Calculated properties

Q: What does PBEsol give for the indium gallium telluride In<sub>3</sub>GaTe<sub>4</sub> (I422, no. 97) (+1.5% (110) biaxial strain)?
A: The strain energy is 2.607 meV atom⁻¹ and the mean biaxial stress (tension positive) is 0.918 GPa.

Q: What does PBE give for the gallium aluminum tungsten oxide GaAlWO<sub>6</sub> (P-42<sub>1</sub>m, no. 113) (-0.5% (001) biaxial strain)?
A: The strain energy is 0.822 meV atom⁻¹ and the mean biaxial stress (tension positive) is -1.935 GPa.